First-principles data

- SrHfO$_3$ (perovskite, 8 f.u.) with 1 Sc-for-Hf and 1 Nb-for-Hf substitutions, lowest in energy of the arrangements tried, relaxed to σ$_{ij}$ = 0, P$\bar{1}$ space group: GGA-PBEsol (remark: not checked against measurements) lowest non-acoustic phonon frequency at the gamma point (40-atom cell, LO-TO splitting omitted) 67 cm^-1, highest zone-centre optical phonon frequency in the 40-atom cell without LO-TO splitting 810 cm^-1
- amorphous InGaZnO4 (cooled at 3 K/ps), In atom (bonded to 6 O; 3.87 Å from the defect) at an O vacancy holding two H (charge +2; as one H on metal and a hydroxyl; the missing O was bonded to 1 In, 1 Ga and 1 Zn; nearest metals In at 2.0 Å, Ga at 2.0 Å, Zn at 2.5 Å, Zn at 2.9 Å and Ga at 2.9 Å): r²SCAN (remark: such values missed their lab check, which had only other elements; a learned potential made the glass) ¹¹⁵In NMR quadrupolar coupling parameter C_Q 164 MHz, asymmetry parameter η of the electric field gradient tensor 0.56
- silicon (100)-(2×1) surface in which every dimer carries one NH$_2$ group and one hydrogen atom (NH$_2$ always on the same side of the row), butanethiol adsorbed, in-plane cell area 1.18 nm²: transition-state theory on r²SCAN+rVV10 (remark: not checked against measurements) k$_B$ T² d ln k$_{des}$/dT for molecular desorption at 250 °C 0.43 eV, log10 of the prefactor of molecular desorption in s⁻¹ at 250 °C 16.5, log10 of the molecular desorption rate constant in s⁻¹ at 150 °C 11.4, log10 of the molecular desorption rate constant in s⁻¹ at 250 °C 12.4, log10 of the molecular desorption rate constant in s⁻¹ at 350 °C 13.1
- gaseous SbCl2(SH), name: dichloro(sulfanyl)antimony: r²SCAN-D4//ωB97X-D3(BJ) (remark: not checked against measurements) ionisation energy (vertical) 9.81 eV, first adiabatic ionization energy 9.41 eV, vertical EA 0.49 eV, EA_ad 1.96 eV, first VDE of the corresponding monoanion 3.11 eV